{"formula": "cubic Tl6MgI2Br6", "sg": "Fm-3m, No. 225", "xc": "r2SCAN+rVV10", "electron effective mass [m_e]": 0.65}
{"formula": "rhombohedral ordered Sr0.5Ca0.5Au2Sn", "sg": "R-3m, No. 166", "xc": "DFT (r2SCAN)", "Fermi-level DOS including spin-orbit effects [per eV per atom]": 0.37}